Compound  System  Method  Remark  E − E_polar [meV per 8-atom cell]
monolayer NbOI₂ in the NbOI₂-type structure  at +4% strain along the metal-oxygen chain axis with the other axis held, in a form with no polar shift, on the polar form's lattice  DFT-r2SCAN  not checked against measurements  434.67
NbOI₂-type monolayer of TaOFCl (F above, Cl below)  undistorted form, lattice and atoms fully relaxed  DFT-r2SCAN  not checked against measurements; it has no polar well  -0.03
monolayer of NbOI₂-type NbOClBr (Cl and Br on alternate bridges, with the metals paired across Cl)  undistorted form, cell fixed to the polar phase  r2SCAN+rVV10  not checked against measurements  32.51
an NbOI2-type monolayer of NbOCl2  at -1% biaxial strain, in a form with the cell's two metals shifted opposite ways, on the polar form's lattice  DFT-PBEsol  not checked against measurements  4.9